First-principles data

r2SCAN predicts that the Al-Cu pair (Al_Hf–Cu_i) in baddeleyite-type hafnia (charge state 0) (remark: such values missed their lab check, which had only other elements) has a Hf 4f E_B(defective) − E_B(pristine) in the initial-state picture for an atom 3.1 Å from the defect centre of -0.04 eV, a Hf 4f E_B(defective) − E_B(pristine) in the initial-state picture for an atom 3.3 Å from the defect centre of 0.21 eV, an initial-state Hf 4f core-level binding-energy shift relative to the perfect crystal (single atom 3.4 Å from the defect center, lower value of the 2 inequivalent sites at that distance) of -0.22 eV, an initial-state ΔE_B(Hf 4f) w.r.t. perfect crystal (one atom at r = 3.4 Å from defect center, higher-valued of 2 site types at this r) of -0.08 eV, a Hf 4f E_B(defective) − E_B(pristine) in the initial-state picture for an atom 3.5 Å from the defect centre of 0.01 eV and a Hf 4f E_B(defective) − E_B(pristine) in the initial-state picture for an atom 3.6 Å from the defect centre of 0.15 eV.